We ran DFT-LDA on a neutral vacancy on the silicon sublattice (site 10 of 12) in GeSi3 (Pm) (Ge-rich limit, 32-atom supercell) (remark: doubtful: it includes the strain energy of another functional's geometry) and found that its formation enthalpy is 2.92 eV.
When Na3Li2RuO4 (sodium lithium ruthenium oxide) (C2) is calculated with HSE06 hybrid DFT (remark: doubtful: the cell and its end members may not have kept one structure), the enthalpy of mixing ΔH_mix from the C2/m end members Li5RuO4 and Na5RuO4 is 64.05 meV per atom.
When the Nb-Rh compound Nb3Rh (P4/mmm) is calculated with HSEsol, the D(E) averaged from about 0.4 eV below to about 0.4 eV above EF is 0.655 states/eV per atom.
When CoPS (P2_1/c) is calculated with DFT (PBEsol), the Debye temperature (elastic) is 689.5 K.
We ran DFT (PBEsol) on Al5P3Sb2 (Imm2) and found that its minimum optical phonon frequency ω_min at the Γ point (imaginary modes negative) is 57.09 cm-1.
We ran HSE06 hybrid DFT on a neutral vacancy on the silver sublattice (site 3 of 3) in Ag-Zn-Ga compound Ag5Zn2Ga4 (P-1) (periodic cell with 33 atoms) and found that its D(E) averaged from about 0.4 eV below to about 0.4 eV above EF is 0.237 states/eV per atom.
When a (110) slab of Sc-Mn-Cu compound Sc5MnCu4 (P4/mmm) (9.0 Å thick film) is calculated with r2SCAN meta-GGA (remark: doubtful), the surface energy is 1.30 J/m2.
We ran B3PW91 on Mg2AlGa3Te8 (magnesium aluminum gallium telluride) (C2) (remark: doubtful: it includes the strain energy of another functional's geometry) and found that its enthalpy of mixing ΔH_mix from the I-4 end members MgGa2Te4 and MgAl2Te4 is 0.550 meV per atom.